PBEsol gives the (10-10) surface of CoPt [P-3m1] (6.9 Å film) (remark: doubtful: the cells may differ in a second way, such as a distortion that only some of them made, so their differences needn't come from the stated change) a DOS near EF (about ±0.2 eV) of 1.210 states/eV per atom, a spin polarization P close to the Fermi level of -48.61 % and a maximum local spin moment of 1.951 Bohr magnetons.
PBEsol predicts that a neutral vacant chlorine site (site 2 of 2) in Cl₃K₂Tl [No. 71] (30-atom cell, from the pure elements) has a formation enthalpy of 3.83 eV.
r2SCAN+rVV10 gives iron replacing cobalt in Al₉Co₂Sr [No. 191] (1 in 4) a DOS near EF (about ±0.4 eV) of 0.260 states/eV per atom.
PBEsol+DMFT predicts that the (001) surface of PdAgO2 [P2/m] (8.4 Å film) has a theoretical electronic band gap of 0.00 eV.